First-principles data

## reaction Pt(CH<sub>2</sub>CHCH<sub>2</sub>)* + O* → Pt* + CH<sub>2</sub>CH(CH<sub>2</sub>)O* on Pt(111)
harmonic transition-state theory on r²SCAN+rVV10//rev-vdW-DF2 results
remark: the same calculation in rev-vdW-DF2 missed its lab check on barriers; the saddle has no imaginary mode on a rigid slab; the saddle is only one stage's, and another may be higher; the barrier may be too low, as DFT didn't follow the whole path; DFT didn't follow the whole path
log10 of the forward rate constant in s⁻¹ (200 °C, per site at unit coverages): -10.7
log10 of the forward rate constant in s⁻¹ (300 °C, per site at unit coverages): -6.8
log10 of the forward rate constant in s⁻¹ (400 °C, per site at unit coverages): -4.0
log10 of the backward rate constant in s⁻¹ (300 °C, per site at unit coverages): 0.0

## reaction CH3* → CH2* + H* on Si-terminated IrSi(011) (axes b < a < c) precovered with 8.9 CH3 per nm², A = 1.57 nm²
harmonic transition-state theory on optB88-vdW//rev-vdW-DF2 results
remark: the same calculation in rev-vdW-DF2 missed its lab check on clean surfaces' barriers; the layer has a lower arrangement that the search missed
log10 of the forward rate constant in s⁻¹ (200 °C): 8.0
log10 of the forward rate constant in s⁻¹ (300 °C): 8.9
log10 of the forward rate constant in s⁻¹ (400 °C): 9.5
log10 of the backward rate constant in s⁻¹ (300 °C, per site at unit coverages): 4.3

## reaction Ru(C6H6)(chd)* → Ru(C6H6)* + chd* on Al-terminated RuAl(100) precovered with 22.3 Ru per nm², 1.61 nm² cell, chd: 1,3-cyclohexadiene
harmonic transition-state theory on r²SCAN+rVV10//rev-vdW-DF2 results
remark: the same calculation in rev-vdW-DF2 missed its lab check on clean surfaces' barriers; the surface itself rearranges; may include the slab's own magnetism; an adsorbate's ring lies on the surface, and has nearly left its metal; it may split as it lands; the search may have missed a lower arrangement of the layer; no saddle, and the path may rise further; may be too fast, as any rise to the separated fragments isn't counted
log10 of the forward rate constant in s⁻¹ (200 °C): -5.4
log10 of the forward rate constant in s⁻¹ (300 °C): -2.1
log10 of the forward rate constant in s⁻¹ (400 °C): 0.2

## splitting of chemisorbed CHOH into adsorbed HCO and a hydrogen adatom on Al-terminated NiAl(100)
harmonic transition-state theory on optB88-vdW//rev-vdW-DF2 results
remark: the same calculation in rev-vdW-DF2 missed its lab check on barriers
log10 of the forward rate constant in s⁻¹ (200 °C): 9.8
log10 of the forward rate constant in s⁻¹ (300 °C): 10.4
log10 of the forward rate constant in s⁻¹ (400 °C): 10.8
log10 of the backward rate constant in s⁻¹ (300 °C, per site at unit coverages): -4.7

## CH<sub>3</sub>CH<sub>2</sub>OH* → CH<sub>2</sub>CH<sub>2</sub>OH* + H* on Mo(110) precovered with 4.5 N(CH<sub>3</sub>)<sub>2</sub>/nm², A = 1.12 nm²
harmonic transition-state theory on r²SCAN+rVV10//rev-vdW-DF2 results
remark: the same calculation in rev-vdW-DF2 missed its lab check on clean surfaces' barriers; the layer rearranges into a higher form than its reference, and a lower one may exist
log10 of the forward rate constant in s⁻¹ (200 °C): 3.3
log10 of the forward rate constant in s⁻¹ (300 °C): 4.9
log10 of the forward rate constant in s⁻¹ (400 °C): 6.0
log10 of the backward rate constant in s⁻¹ (300 °C, per site at unit coverages): 2.2
log10 of the reaction probability per collision from the gas (300 °C, if the layer doesn't block it): -8.0

## surface dissociation step HfH(NH<sub>2</sub>)Cl<sub>2</sub>* + * → Hf(NH<sub>2</sub>)Cl<sub>2</sub>* + H* on Hf/N-terminated HfN(100)
harmonic transition-state theory on optB88-vdW//rev-vdW-DF2 results
remark: the same calculation in rev-vdW-DF2 missed its lab check on barriers
log10 of the forward rate constant in s⁻¹ (200 °C): -1.8
log10 of the forward rate constant in s⁻¹ (300 °C): 0.9
log10 of the forward rate constant in s⁻¹ (400 °C): 2.8
log10 of the backward rate constant in s⁻¹ (300 °C, per site at unit coverages): 9.5

## AlHI<sub>2</sub>(ads) → AlI<sub>2</sub>(ads) + H(ads) on Al/Cu-terminated θ-CuAl<sub>2</sub>(101)
harmonic transition-state theory on rev-vdW-DF2 results
remark: this method missed its lab check on barriers
log10 of the forward rate constant in s⁻¹ (200 °C): 10.0
log10 of the forward rate constant in s⁻¹ (300 °C): 10.4
log10 of the forward rate constant in s⁻¹ (400 °C): 10.8
log10 of the backward rate constant in s⁻¹ (300 °C, per site at unit coverages): 10.0
log10 of the reaction probability per collision from the gas (300 °C): 0.0

## WCl<sub>3</sub>* → WCl<sub>2</sub>* + Cl* on W(110)
harmonic transition-state theory on rev-vdW-DF2 results
remark: this method missed its lab check on barriers; the saddle is mainly another motion than the bond's breaking
log10 of the forward rate constant in s⁻¹ (200 °C): 8.5
log10 of the forward rate constant in s⁻¹ (300 °C): 9.3
log10 of the forward rate constant in s⁻¹ (400 °C): 9.8
log10 of the backward rate constant in s⁻¹ (300 °C, per site at unit coverages): 1.6

## reaction Zr(CH3)2Cp2* → Zr(CH2)(CH3)Cp2* + H* on Si-terminated ZrSi2(021) (axes c < a < b)
harmonic transition-state theory on RPBE//rev-vdW-DF2 results
log10 of the forward rate constant in s⁻¹ (200 °C): 4.0
log10 of the forward rate constant in s⁻¹ (300 °C): 5.4
log10 of the forward rate constant in s⁻¹ (400 °C): 6.5
log10 of the backward rate constant in s⁻¹ (300 °C, per site at unit coverages): -1.2
log10 of the reaction probability per collision from the gas (300 °C): -14.4

## the reaction Al(CH3)2* + ZrCl4* → Al(CH3)2Cl* + ZrCl3* on Al-terminated D023-ZrAl3(110)
harmonic transition-state theory on rev-vdW-DF2 results
remark: this method missed its lab check on barriers
log10 of the forward rate constant in s⁻¹ (200 °C, per site at unit coverages): 3.7
log10 of the forward rate constant in s⁻¹ (300 °C, per site at unit coverages): 5.3
log10 of the forward rate constant in s⁻¹ (400 °C, per site at unit coverages): 6.4
log10 of the backward rate constant in s⁻¹ (300 °C, per site at unit coverages): 8.9

## surface dissociation step CH<sub>3</sub>CHCH<sub>3</sub>* + * → CH<sub>3</sub>CHCH<sub>2</sub>* + H* on N/Ti-terminated TiN(100)
harmonic transition-state theory on rev-vdW-DF2 results
remark: this method missed its lab check on barriers
log10 of the forward rate constant in s⁻¹ (200 °C): 1.7
log10 of the forward rate constant in s⁻¹ (300 °C): 3.7
log10 of the forward rate constant in s⁻¹ (400 °C): 5.2
log10 of the backward rate constant in s⁻¹ (300 °C, per site at unit coverages): 8.4

## reaction Ni(CH2CHCH2)(Cp)* → Ni(CH2CHCH)(Cp)* + H* on Ni/Si-terminated NiSi(010) (axes b < a < c)
harmonic transition-state theory on rev-vdW-DF2 results
remark: this method missed its lab check on barriers
log10 of the forward rate constant in s⁻¹ (200 °C): 5.0
log10 of the forward rate constant in s⁻¹ (300 °C): 6.5
log10 of the forward rate constant in s⁻¹ (400 °C): 7.5
log10 of the reaction probability per collision from the gas (300 °C): 0.0

## dissociation of adsorbed BH<sub>3</sub> to adsorbed BH<sub>2</sub> and H on Rh(111) with 1.9 preadsorbed acetylacetonate ligands per nm², 1.57 nm² cell, acac: acetylacetonate
harmonic transition-state theory on rev-vdW-DF2 results
remark: this method missed its lab check on clean surfaces' barriers
log10 of the forward rate constant in s⁻¹ (200 °C): 12.9
log10 of the forward rate constant in s⁻¹ (300 °C): 13.0
log10 of the forward rate constant in s⁻¹ (400 °C): 13.1
log10 of the backward rate constant in s⁻¹ (300 °C, per site at unit coverages): 11.5

## the reaction Al(CH3CH(CH2)CH3)3* → Al(CH3CH(CH2)CH3)2* + CH3CH(CH2)CH3* on Al/Sc-terminated Al3Sc(111) precovered with 2.0 Me-amd per nm², 2.03 nm² cell, Me-amd: N,N'-dimethylacetamidinate
harmonic transition-state theory on r²SCAN+rVV10//rev-vdW-DF2 results
remark: the same calculation in rev-vdW-DF2 missed its lab check on clean surfaces' barriers; the layer rearranges into a higher form than its reference, and a lower one may exist; may be too fast, as any rise to the separated fragments isn't counted
log10 of the forward rate constant in s⁻¹ (200 °C): 7.0
log10 of the forward rate constant in s⁻¹ (300 °C): 7.9
log10 of the forward rate constant in s⁻¹ (400 °C): 8.5
log10 of the reaction probability per collision from the gas (300 °C, if the layer doesn't block it): -6.4

## the reaction ScI3* + SiCl3* → ScI2* + SiCl3I* on Sc/Si-terminated ScSi(010) (axes c < a < b)
harmonic transition-state theory on rev-vdW-DF2 results
remark: this method missed its lab check on barriers; close to its periodic image, so may depend on the cell's size; only an estimate, as no saddle converged; a reactant or product has no intact minimum; further bonds break past the saddle
log10 of the forward rate constant in s⁻¹ (200 °C, per site at unit coverages): 5.7
log10 of the forward rate constant in s⁻¹ (300 °C, per site at unit coverages): 6.9
log10 of the forward rate constant in s⁻¹ (400 °C, per site at unit coverages): 7.7

## the reaction Ru(hfac)2(CO)2* + O* → Ru(hfac)2(CO)* + CO2* on Ru(0001), hfac: hexafluoroacetylacetonate
harmonic transition-state theory on RPBE//rev-vdW-DF2 results
remark: a lower path, on which other bonds change too, may exist
log10 of the forward rate constant in s⁻¹ (200 °C, per site at unit coverages): 0.4
log10 of the forward rate constant in s⁻¹ (300 °C, per site at unit coverages): 2.7
log10 of the forward rate constant in s⁻¹ (400 °C, per site at unit coverages): 4.2
log10 of the backward rate constant in s⁻¹ (300 °C, per site at unit coverages): 3.8

## elementary step SiH<sub>3</sub>Cl* → SiH<sub>3</sub>* + Cl* on Si-terminated MoSi<sub>2</sub>(112) (tetragonal phase) at an initial Cl* coverage of 8.1 nm⁻², A = 1.24 nm²
harmonic transition-state theory on optB88-vdW//rev-vdW-DF2 results
remark: the same calculation in rev-vdW-DF2 missed its lab check on clean surfaces' barriers; the surface itself rearranges; the layer has a lower arrangement that the search missed; may include a further rebuilding of the surface
log10 of the forward rate constant in s⁻¹ (200 °C): -14.9
log10 of the forward rate constant in s⁻¹ (300 °C): -10.3
log10 of the forward rate constant in s⁻¹ (400 °C): -7.0

## reaction Ir(CH2CHCHCH2)(Cp)* → Ir(cyclo[CCHCHCHCH])(CH2CHCHCH2)* + H* on Ir(111) precovered with 1.9 (Cp) per nm², A = 1.61 nm²
harmonic transition-state theory on RPBE//rev-vdW-DF2 results
remark: the layer has a lower arrangement that the search missed; may be too fast, as any rise to the separated fragments isn't counted; the reactant is unbound in this method, so this means little
log10 of the forward rate constant in s⁻¹ (200 °C): 6.4
log10 of the forward rate constant in s⁻¹ (300 °C): 7.6
log10 of the forward rate constant in s⁻¹ (400 °C): 8.4

## CH<sub>3</sub>NC(CH<sub>2</sub>)N* → CH<sub>2</sub>CN* + CH<sub>3</sub>N* on the Al/Cu-terminated η2-CuAl(001) surface, indexed with b < c < a
harmonic transition-state theory on rev-vdW-DF2 results
remark: this method missed its lab check on barriers; the barrier may be too low, as DFT didn't follow the whole path
log10 of the forward rate constant in s⁻¹ (200 °C): -1.7
log10 of the forward rate constant in s⁻¹ (300 °C): 1.1
log10 of the forward rate constant in s⁻¹ (400 °C): 3.0
log10 of the backward rate constant in s⁻¹ (300 °C, per site at unit coverages): 3.8

## reaction NbF<sub>5</sub>* → NbF<sub>4</sub>* + F* on Si-terminated NbSi<sub>2</sub>(10-12) precovered with 3.3 N(CH<sub>3</sub>)<sub>2</sub> per nm², A = 1.53 nm²
harmonic transition-state theory on RPBE//rev-vdW-DF2 results
remark: the surface itself rearranges; an adsorbed state may be short-lived; the search may have missed a lower arrangement of the layer; may be too fast, as any rise to the separated fragments isn't counted; the reactant is unbound in this method, so this means little
log10 of the forward rate constant in s⁻¹ (200 °C): 12.7
log10 of the forward rate constant in s⁻¹ (300 °C): 12.7
log10 of the forward rate constant in s⁻¹ (400 °C): 12.7

## surface reaction SiH<sub>2</sub>Cl<sub>2</sub>(ads) → SiHCl<sub>2</sub>(ads) + H(ads) on Co/Si-terminated CoSi(100) initially covered with CH<sub>2</sub>CHCH<sub>2</sub> at 3.4 per nm², A = 1.17 nm²
harmonic transition-state theory on r²SCAN+rVV10//rev-vdW-DF2 results
remark: the same calculation in rev-vdW-DF2 missed its lab check on clean surfaces' barriers; the layer rearranges into a higher form than its reference, and a lower one may exist; an adsorbed state may be short-lived; it may split as it lands; the slab's lower magnetic state isn't used
log10 of the forward rate constant in s⁻¹ (200 °C): 11.2
log10 of the forward rate constant in s⁻¹ (300 °C): 11.6
log10 of the forward rate constant in s⁻¹ (400 °C): 11.9

## the reaction SiH4* → SiH3* + H* on Ni-terminated δ-Ni2Si(100) (axes b < a < c) precovered with 5.7 Cl per nm², 1.05 nm² cell
harmonic transition-state theory on rev-vdW-DF2 results
remark: this method missed its lab check on clean surfaces' barriers
log10 of the forward rate constant in s⁻¹ (200 °C): 9.4
log10 of the forward rate constant in s⁻¹ (300 °C): 10.1
log10 of the forward rate constant in s⁻¹ (400 °C): 10.5
log10 of the backward rate constant in s⁻¹ (300 °C, per site at unit coverages): 8.4
log10 of the reaction probability per collision from the gas (300 °C, if the layer doesn't block it): 0.0

## cleavage of adsorbed SiH<sub>3</sub>Cl to adsorbed SiH<sub>2</sub>Cl plus adsorbed H on Ru/Si-terminated CsCl-type RuSi(110) precovered to 3.1 PF<sub>3</sub> per nm², A = 0.97 nm²
harmonic transition-state theory on RPBE//rev-vdW-DF2 results
remark: it may split as it lands
log10 of the forward rate constant in s⁻¹ (200 °C): 10.8
log10 of the forward rate constant in s⁻¹ (300 °C): 11.2
log10 of the forward rate constant in s⁻¹ (400 °C): 11.5

## reaction AlH(iPr-amd)* → AlH* + iPr-amd* on Co(0001), iPr-amd: N,N'-diisopropylacetamidinate
harmonic transition-state theory on r²SCAN+rVV10//rev-vdW-DF2 results
remark: the same calculation in rev-vdW-DF2 missed its lab check on barriers; its magnetic state may differ from rev-vdW-DF2's
log10 of the forward rate constant in s⁻¹ (200 °C): 7.1
log10 of the forward rate constant in s⁻¹ (300 °C): 8.1
log10 of the forward rate constant in s⁻¹ (400 °C): 8.8

## reaction AlH(CH3)2* → Al(CH3)2* + H* on Al-terminated γ-TiAl(110) precovered with 3.7 CH3CH(CH3)O per nm², A = 1.37 nm²
harmonic transition-state theory on RPBE//rev-vdW-DF2 results
remark: an adsorbed state may be short-lived; the layer rearranges into a higher form than its reference, and a lower one may exist; the search may have missed a lower arrangement of the layer; the barrier may be far too high, as the top wasn't joined to the reactant; no saddle, as the path falls straight to the products; further bonds break past the saddle
log10 of the forward rate constant in s⁻¹ (200 °C): 4.3
log10 of the forward rate constant in s⁻¹ (300 °C): 5.8
log10 of the forward rate constant in s⁻¹ (400 °C): 6.8

## fragmentation of adsorbed SiHCl<sub>3</sub> into adsorbed SiCl<sub>3</sub> and one hydrogen adatom on the Si-terminated (111) face of C54 TiSi<sub>2</sub> precovered with fluorine at an areal density of 13.2 atoms/nm², A = 1.36 nm²
harmonic transition-state theory on optB88-vdW//rev-vdW-DF2 results
remark: the same calculation in rev-vdW-DF2 missed its lab check on clean surfaces' barriers; the surface itself rearranges; the layer rearranges into a lower form than its reference; the barrier may be too high, as the path starts above the reactants' lowest state; counts from the reactant's rearranged layer; the top may be too high, as its layer is in a higher form than the reactant's; the search may have missed a lower arrangement of the layer; may include a further rebuilding of the surface; the layer is metastable; may be too fast, as any rise to the separated fragments isn't counted
log10 of the forward rate constant in s⁻¹ (200 °C): -10.6
log10 of the forward rate constant in s⁻¹ (300 °C): -6.6
log10 of the forward rate constant in s⁻¹ (400 °C): -3.7

## reaction Ti(N(CH3)2)2Cl2* + H* → Ti(N(CH3)2)Cl2* + HN(CH3)2* on Si/Ti-terminated Ti5Si3(0001)
harmonic transition-state theory on rev-vdW-DF2 results
remark: this method missed its lab check on barriers; the program warned about an electronic state; the barrier may be far too high, as the path may not begin at the reactant's lowest pose
log10 of the forward rate constant in s⁻¹ (200 °C, per site at unit coverages): -6.9
log10 of the forward rate constant in s⁻¹ (300 °C, per site at unit coverages): -3.2
log10 of the forward rate constant in s⁻¹ (400 °C, per site at unit coverages): -0.7
log10 of the backward rate constant in s⁻¹ (300 °C, per site at unit coverages): 1.9

## bond scission in Si<sub>3</sub>H<sub>8</sub>* to give SiH<sub>3</sub>SiH<sub>2</sub>* and SiH<sub>3</sub>* on Si-terminated TaSi<sub>2</sub>(10-12) with a pre-existing Br adlayer of 7.9 atoms per nm², A = 1.53 nm²
harmonic transition-state theory on RPBE//rev-vdW-DF2 results
remark: the surface itself rearranges; an adsorbed state may be short-lived; it may split as it lands; the layer has a lower arrangement that the search missed; the layer rearranges into a higher form than its reference, and a lower one may exist; may include a further rebuilding of the surface; only an estimate, as no saddle converged; the reactant is unbound in this method, so this means little
log10 of the forward rate constant in s⁻¹ (200 °C): -29.7
log10 of the forward rate constant in s⁻¹ (300 °C): -22.7
log10 of the forward rate constant in s⁻¹ (400 °C): -17.8